Calculated properties

We ran r²SCAN on a Zn atom (bonded to 4 O; 3.27 Å from the defect) at interstitial H (charge +1; as a hydroxyl; nearest metals Zn at 2.4 Å, Ga at 2.5 Å, Zn at 2.7 Å, Zn at 3.3 Å and Zn at 3.3 Å) in amorphous InGaZnO4 of low density (4.75 g/cm³) (remark: such values missed their lab check; a learned potential made the glass; includes a lasting rearrangement of the glass) and found that its electric quadrupole interaction constant C_Q(⁶⁷Zn) is 16.4 MHz and its quadrupole asymmetry parameter η is 0.86.